Crystal	Symmetry	System	Functional	Result	experiment
ilmenite-type calcium metastannate	-	-	DFT-PBEsol	lowest optical phonon at the zone centre (negative if imaginary) 151.8 cm⁻¹; mean lattice thermal conductivity at 300 K 11.06 W/(m K); lattice thermal conductivity across the c axis at 300 K 12.28 W/(m K); lattice thermal conductivity along the c axis at 300 K 8.633 W/(m K); mean lattice thermal conductivity at 300 K with a single isotope of each element 11.22 W/(m K)	CaSnO3 (Pnma): thermal conductivity 0.0327 W/(cm K) (318.7 K, specimen density 5.08 g/cm3, 0.57% water absorption), thermal conductivity 0.03 W/(cm K) (337.4 K, specimen density 5.08 g/cm3, 0.57% water absorption, second run), thermal conductivity 0.03 W/(cm K) (ceramic, 337.4 K, sample density 5.08 g/cm3, water absorption 0.57%, longitudinal heat flow)
Ag1 Al1 Ni2 O4	I-42m	(110) biaxial strain, ε$_∥$ = +2.4%, ε$_⊥$ = 0	SevenNet-l3i5 (machine-learned potential)	lowest optical phonon at the zone centre (negative if imaginary) 46.68 cm⁻¹	-
Ge1 Rh1 Ru1 Ti1	F-43m	-	DFT (r2SCAN)	lowest optical phonon at the zone centre (negative if imaginary) 96.30 cm⁻¹	-
Mg1 S4 Se1 Zn4	R3m	-	DFT (r2SCAN)	lowest optical phonon at the zone centre (negative if imaginary) 42.89 cm⁻¹; mean lattice thermal conductivity at 300 K 14.09 W/(m K); lattice thermal conductivity across the c axis at 300 K 15.73 W/(m K); mean lattice thermal conductivity at 300 K with a single isotope of each element 14.93 W/(m K)	-
S7 Se1 Sn4	R3m	pressurized to 4.5 GPa	DFT (r2SCAN)	lowest optical phonon at the zone centre (negative if imaginary) 59.59 cm⁻¹; mean lattice thermal conductivity at 300 K 7.791 W/(m K); lattice thermal conductivity across the c axis at 300 K 7.572 W/(m K); lattice thermal conductivity along the c axis at 300 K 8.229 W/(m K); mean lattice thermal conductivity at 300 K with a single isotope of each element 7.958 W/(m K)	-
Ga1 S1 Sb3 Te5	R3m	pressurized to 4 GPa	rVV10	lowest optical phonon at the zone centre (negative if imaginary) 27.67 cm⁻¹	-
AlB2-type titanium diboride	-	-2.25% strain along [11-20], no Poisson relaxation	hybrid DFT (HSE06)	lowest optical phonon at the zone centre (negative if imaginary) 540.4 cm⁻¹	-
Ga3 In2 Sb5	I-4m2	-	PET-MAD-S 1.6+D3(BJ) (machine-learned potential)	lowest optical phonon at the zone centre (negative if imaginary) 37.67 cm⁻¹; mean lattice thermal conductivity at 300 K 12.47 W/(m K); lattice thermal conductivity across the c axis at 300 K 14.21 W/(m K); mean lattice thermal conductivity at 300 K with a single isotope of each element 12.58 W/(m K)	-